At the r2SCAN level, In₂Pd₉Pt in P4/mmm shows a reflectance at 450 nm of 60 %, a reflectance at 550 nm of 62 %, a reflectance at 633 nm of 66 % and a reflectance at 650 nm of 67 %.

At the r2SCAN level, Cu₂Ni₇Sc₃ in R3̄m shows a zz component of the Cu electric-field-gradient tensor in its principal axis system of -4.19 ×10²¹ V/m², a Cu-site field-gradient asymmetry parameter of 0.00, a magnitude of e²qQ/h at the Cu site of 22.3 MHz and a highest-frequency Cu NQR line of 11.1 MHz.